A substitutional phosphorus atom next to a monovacancy in diamond-cubic Ge (at the measured lattice, charge -2, spin 1/2, about Cs symmetry, nucleus: Ge with 3 Ge at 2.48 to 2.53 Å, with the most spin, mean of 2 alike) was studied in HSE06 hybrid DFT (remark: probably depends on the cell's size; sensitive to the k-mesh; the isotropic part lacks core polarization), where its isotropic hyperfine coupling A_iso of the ⁷³Ge nucleus equals -185 MHz and its anisotropic ⁷³Ge hyperfine coupling constant b (A∥ = a + 2b) equals -6.51 MHz.
Within DD-PBE0 on HSE06 geometries, cobalt at the silicon position in zinc-blende Si₀.₅Ge₀.₅ (an ordered alloy, charge -2, spin 3/2, about Td symmetry, nucleus: Ge with 1 Co at 2.36 Å and 3 Si at 2.39 Å, 2.36 Å from the atom with the most spin, mean of 4 alike) (remark: the isotropic part lacks core polarization) is found to have an isotropic hyperfine coupling A_iso of the ⁷³Ge nucleus of -9.41 MHz and an anisotropic ⁷³Ge hyperfine coupling constant b (A∥ = a + 2b) of -0.74 MHz.
Hafnium at the germanium position next to phosphorus at the germanium position in α-quartz GeO₂ (P3₁21) (charge 0, spin 1/2, about C1 symmetry, nucleus: Ge with 3 O at 1.77 to 1.79 Å, with the most spin) was studied in PBEsol on HSE06 geometries (remark: this charge is never the stable one; the isotropic part lacks core polarization), where its isotropic hyperfine coupling A_iso of the ⁷³Ge nucleus equals -736 MHz and its anisotropic ⁷³Ge hyperfine coupling constant b (A∥ = a + 2b) equals -16.0 MHz.